DFT results

MACE-MPA-0+D3(BJ) (machine-learned potential) run on InS, sheet finished: in-plane ⟨Y_2D⟩ = 60.40 N/m